First-principles data

## wurtzite Al0.67Sc0.33N with Ga on 16.7% of the cation sites, (0001) film at +1% biaxial strain, one quasi-random Al24Sc16Ga8N48 cell, uniform polarization reversal through the layered hexagonal structure
r2SCAN meta-GGA results
remark: not checked against measurements
switching barrier: 217.1 meV per formula unit
energy of the reversed state relative to the start, with the dopants left in place: 2.2 meV per formula unit

## wurtzite Zn0.67Mg0.33O with Ge on 2.08% of the cation sites and compensating vacancies on 2.08% of the cation sites, stress-free, one quasi-random Zn30Mg16GeO48 cell, lowest unconstrained path found for polarization reversal in 48 formula units
HSE06 on r2SCAN+rVV10 geometries results
remark: not checked against measurements
switching barrier: 49.9 meV per formula unit

## wurtzite GaN with Zn on 8.33% of the cation sites and Zr on 8.33% of the cation sites, stress-free, one quasi-random Ga40Zn4Zr4N48 cell, lowest unconstrained path found for polarization reversal in 48 formula units
r2SCAN meta-GGA results
remark: not checked against measurements
switching barrier: 101.0 meV per formula unit

## w-Al₀.₆₇Sc₀.₃₃N:B with B at 16.7% of cation sites, zero pressure, single Al₂₄Sc₁₆B₈N₄₈ SQS realization, lowest switching path found with all atoms free to move independently, 48 f.u.
DFT-LDA results
remark: not checked against measurements
switching barrier: 48.2 meV per formula unit

## Gd-substituted polar orthorhombic Hf₀.₅Zr₀.₅O₂ with Gd on 6.25% of cation sites and 1.56% of the O sites vacant to compensate it, -1% biaxially strained (111) film, disorder represented by a single Hf₁₅Zr₁₅Gd₂O₆₃ SQS, concerted polarization flip via Pbcm as the oxygens pass between cations from one side of their plane to the other
DFT (PBEsol) results
remark: not checked against measurements
switching barrier: 139.8 meV per formula unit
energy of the reversed state relative to the start, with the dopants left in place: 6.7 meV per formula unit
spontaneous polarization (half the charge switched along c): 65.3 μC/cm²

## Yb-substituted polar orthorhombic Hf₀.₅Zr₀.₅O₂ with Yb on 6.25% of cation sites and 1.56% of the O sites vacant to compensate it, zero stress, single Hf₁₅Zr₁₅Yb₂O₆₃ SQS, homogeneous polarization switching via the tetragonal phase
r2SCAN+rVV10 results
remark: not checked against measurements
switching barrier: 45.2 meV per formula unit
energy of the reversed state relative to the start, with the dopants left in place: 12.0 meV per formula unit
spontaneous polarization (half the charge switched along c): 49.4 μC/cm²

## polar orthorhombic (Pca21) HfO2 with Ti on 12.5% of the cation sites, stress-free, one quasi-random Hf28Ti4O64 cell, uniform polarization reversal with the polar and spacer layers swapping roles
r2SCAN+rVV10 results
remark: not checked against measurements
switching barrier: 51.8 meV per formula unit
energy of the reversed state relative to the start, with the dopants left in place: -0.3 meV per formula unit
spontaneous polarization (half the charge switched along c): 54.0 μC/cm²

## polar Pca2₁ phase of ZrO₂ with 3.12 cat.% In and 3.12 cat.% Nb, stress-free, single Zr₃₀InNbO₆₄ special quasirandom structure, collective polarization reversal through the Pbcm intermediate with oxygen crossing the cation planes
DFT-LDA results
remark: not checked against measurements
switching barrier: 129.3 meV per formula unit
energy of the reversed state relative to the start, with the dopants left in place: -0.1 meV per formula unit
spontaneous polarization (half the charge switched along c): 66.3 μC/cm²

## Ni-substituted polar orthorhombic Hf₀.₅Zr₀.₅O₂ with Ni on 6.25% of cation sites and 3.12% of the O sites vacant to compensate it, zero pressure, single Hf₁₅Zr₁₅Ni₂O₆₂ SQS realization, lowest switching path found with all atoms free to move independently, 32 f.u.
HSE06 on r2SCAN+rVV10 geometries results
remark: not checked against measurements; an electronic state is unsure
switching barrier: 26.8 meV per formula unit

## Pca2_1 Hf₀.₅Zr₀.₅O₂:(Al,Sc) with 6.25% Al and 6.25% Sc on the cation sublattice and 3.12% charge-compensating V_O on the O sublattice, zero pressure, single Hf₁₄Zr₁₄Al₂Sc₂O₆₂ SQS realization, lowest switching path found with all atoms free to move independently, 32 f.u.
r2SCAN+rVV10 results
remark: not checked against measurements; a more distorted form of the stress-free polar phase is lower; its saddle is one of uniform reversal
switching barrier: 45.6 meV per formula unit

## polar orthorhombic (Pca21) HfO2 with V on 3.12% of the cation sites and N on 1.56% of the anion sites, stress-free, one quasi-random Hf31VO63N cell, uniform polarization reversal with the polar and spacer layers swapping roles
HSE06 on r2SCAN+rVV10 geometries results
remark: not checked against measurements; may be too low, as this method's own top may lie elsewhere
switching barrier: 38.4 meV per formula unit

## noncentrosymmetric orthorhombic Pca2₁ polymorph of ZrO₂, (001)-oriented film under +1% epitaxial (biaxial) strain, coherent switching in which polar and spacer layers interchange
r2SCAN+rVV10 results
remark: not checked against measurements
switching barrier: 42.6 meV per formula unit
spontaneous polarization (half the charge switched along c): 49.9 μC/cm²

## P6_3mc AlN, (0001) thin film, in-plane biaxial strain +3%, homogeneous ferroelectric switching along the path through the planar h-BN-like configuration
r2SCAN meta-GGA results
remark: not checked against measurements
switching barrier: 221.2 meV per formula unit

## w-Al₀.₇₅Sc₀.₂₅N:Y with Y at 16.7% of cation sites, uniform switching path through layered-hexagonal, (0001) film, ε_biax = +1%, one quasirandom Al₂₈Sc₁₂Y₈N₄₈ cell
r2SCAN meta-GGA results
remark: not checked against measurements
switching barrier: 194.6 meV per formula unit
energy of the reversed state relative to the start, with the dopants left in place: -1.1 meV per formula unit

## w-Al₀.₆₇Sc₀.₃₃N:B with B at 16.7% of cation sites, uniform switching path through layered-hexagonal, (0001) film, ε_biax = +2%, one quasirandom Al₂₄Sc₁₆B₈N₄₈ cell
DFT (PBEsol) results
remark: not checked against measurements
switching barrier: 187.2 meV per formula unit
energy of the reversed state relative to the start, with the dopants left in place: 42.7 meV per formula unit

## w-AlN:Er with Er at 25% of cation sites, zero pressure, single Al₃₆Er₁₂N₄₈ SQS realization, lowest switching path found with all atoms free to move independently, 48 f.u.
r2SCAN+rVV10 results
remark: not checked against measurements
switching barrier: 66.9 meV per formula unit

## Ga-substituted polar orthorhombic Hf₀.₅Zr₀.₅O₂ with Ga on 6.25% of cation sites and 1.56% of the O sites vacant to compensate it, +1% biaxially strained (111) film, disorder represented by a single Hf₁₅Zr₁₅Ga₂O₆₃ SQS, concerted polarization flip via Pbcm as the oxygens pass between cations from one side of their plane to the other
r2SCAN meta-GGA results
remark: not checked against measurements
switching barrier: 163.3 meV per formula unit
energy of the reversed state relative to the start, with the dopants left in place: 8.9 meV per formula unit
spontaneous polarization (half the charge switched along c): 74.1 μC/cm²

## Hf₀.₅Zr₀.₅O₂ (Pca2₁) doped with Ti at 6.25% of the cation sublattice, (001) film, 0% biaxial strain, Hf₁₅Zr₁₅Ti₂O₆₄ SQS cell, homogeneous polarization switching via the tetragonal phase
r2SCAN+rVV10 results
remark: not checked against measurements
switching barrier: 60.7 meV per formula unit
energy of the reversed state relative to the start, with the dopants left in place: 2.4 meV per formula unit
spontaneous polarization (half the charge switched along c): 53.5 μC/cm²

## polar orthorhombic (Pca21) HfO2 with Ca on 3.12% of the cation sites and compensating vacancies on 1.56% of the O sites, (111) film at +1% biaxial strain, one quasi-random Hf31CaO63 cell, uniform polarization reversal through the tetragonal structure
DFT-LDA results
remark: not checked against measurements; the tetragonal structure is no minimum here, so the path may pass by others
switching barrier: 54.2 meV per formula unit
energy of the reversed state relative to the start, with the dopants left in place: 13.1 meV per formula unit
spontaneous polarization (half the charge switched along c): 50.1 μC/cm²

## polar orthorhombic (Pca21) Hf0.5Zr0.5O2 with C on 6.25% of the cation sites, stress-free, one quasi-random Hf15Zr15C2O64 cell, lowest unconstrained path found for polarization reversal in 32 formula units
DFT-LDA results
remark: not checked against measurements
switching barrier: 54.6 meV per formula unit

## polar Pca2₁ phase of Hf₀.₅Zr₀.₅O₂ with 12.5 cat.% Ga and 12.5 cat.% Nb, zero stress, single Hf₁₂Zr₁₂Ga₄Nb₄O₆₄ SQS, homogeneous polarization switching via the tetragonal phase
DFT (PBEsol) results
remark: not checked against measurements; the tetragonal structure is distorted
switching barrier: 16.0 meV per formula unit
energy of the reversed state relative to the start, with the dopants left in place: -9.7 meV per formula unit
spontaneous polarization (half the charge switched along c): 35.8 μC/cm²

## HfO₂ (Pca2₁) doped with Si at 6.25% of the cation sublattice, (001) film, -2% biaxial strain, one Hf₃₀Si₂O₆₄ SQS, lowest-barrier unconstrained switching path found, 32 f.u.
DFT-LDA results
remark: not checked against measurements; the saddle is unconfirmed
switching barrier: 14.5 meV per formula unit

## orthorhombic HfO₂ (Pca21, No. 29) with 12.5% of its cations replaced by Al, one (001) cation plane being filled before the adjacent one is started, and 3.12% of its O sites left vacant to balance the charge, polar–spacer layer exchange pathway, uniform ferroelectric switching in a Hf₂₈Al₄O₆₂ supercell at zero stress
r2SCAN meta-GGA results
remark: not checked against measurements
switching barrier: 44.3 meV per formula unit
energy of the reversed state relative to the start, with the dopants left in place: 31.6 meV per formula unit
spontaneous polarization (half the charge switched along c): 33.4 μC/cm²

## Al-substituted polar orthorhombic HfO₂ with Al on 6.25% of cation sites and 1.56% of the O sites vacant to compensate it, (001) film, -3% biaxial strain, Hf₃₀Al₂O₆₃ SQS cell, homogeneous polarization switching via the tetragonal phase
HSE06 on r2SCAN+rVV10 geometries results
remark: not checked against measurements
switching barrier: 82.9 meV per formula unit

## wurtzite AlN with La on 8.33% of the cation sites, with the dopants confined to every second basal plane, stress-free, Al44La4N48 cell, uniform polarization reversal through the layered hexagonal structure
HSE06 on r2SCAN+rVV10 geometries results
remark: not checked against measurements
switching barrier: 318.3 meV per formula unit

## wurtzite Ga0.75Sc0.25N with Al on 8.33% of the cation sites, stress-free, one quasi-random Ga32Sc12Al4N48 cell, lowest unconstrained path found for polarization reversal in 48 formula units
r2SCAN+rVV10 results
remark: not checked against measurements
switching barrier: 91.8 meV per formula unit

## polar Pca2₁ phase of ZrO₂ with 6.25 cat.% Y and 6.25 cat.% Ta, 0% biaxially strained (001) film, disorder represented by a single Zr₂₈Y₂Ta₂O₆₄ SQS, concerted polarization flip via Pbcm as the oxygens pass between cations from one side of their plane to the other
HSE06 on r2SCAN+rVV10 geometries results
remark: not checked against measurements
switching barrier: 163.4 meV per formula unit

## polar orthorhombic (Pca21) Hf0.5Zr0.5O2 with Nb on 12.5% of the cation sites and compensating vacancies on 3.12% of the cation sites, stress-free, one quasi-random Zr14Hf13Nb4O64 cell, lowest unconstrained path found for polarization reversal in 32 formula units
r2SCAN+rVV10 results
remark: not checked against measurements
switching barrier: 42.3 meV per formula unit

## w-Al₀.₇₅Sc₀.₂₅N:Gd with Gd at 16.7% of cation sites, zero pressure, single Al₂₈Sc₁₂Gd₈N₄₈ SQS realization, lowest switching path found with all atoms free to move independently, 48 f.u.
r2SCAN meta-GGA results
remark: not checked against measurements
switching barrier: 46.4 meV per formula unit

## polar Pca2₁ phase of HfO₂ with 12.5 cat.% Ga and 12.5 cat.% Nb, zero stress, single Hf₂₄Ga₄Nb₄O₆₄ SQS, homogeneous polarization switching via the tetragonal phase
r2SCAN+rVV10 results
remark: not checked against measurements; the tetragonal structure is distorted
switching barrier: 20.0 meV per formula unit
energy of the reversed state relative to the start, with the dopants left in place: -6.6 meV per formula unit
spontaneous polarization (half the charge switched along c): 39.7 μC/cm²

## w-GaN:Sc with Sc at 45.8% of cation sites, σ = 0, Ga₂₆Sc₂₂N₄₈ SQS (one configuration), homogeneous P reversal, wurtzite → h-BN-like → inverted wurtzite
DFT-LDA results
remark: not checked against measurements
switching barrier: 87.1 meV per formula unit
energy of the reversed state relative to the start, with the dopants left in place: -1.8 meV per formula unit

## HfO₂ (Pca2₁) doped with Sn at 6.25% of the cation sublattice, zero stress, single Hf₃₀Sn₂O₆₄ SQS, homogeneous polarization switching via the tetragonal phase
r2SCAN+rVV10 results
remark: not checked against measurements
switching barrier: 85.0 meV per formula unit
energy of the reversed state relative to the start, with the dopants left in place: 0.6 meV per formula unit
spontaneous polarization (half the charge switched along c): 52.7 μC/cm²